Computed values

Task: estimate the r²SCAN result for MgTaN2 in I41/amd.
Answer: net moment 0.00 μB per atom

Q: What does r²SCAN give for alpha-Be$_{17}$Ti$_2$?
A: The net moment is 0.00 μB per atom.

Q: What does r2SCAN+rVV10 give for CoBiSe in P2$_1$3, no. 198?
A: The net moment is 0.00 μB per atom.

Q: What does r2SCANh give for WTa$_2$TiBa$_2$O$_{12}$ in P3, no. 143?
A: The net moment is 0.00 μB per atom.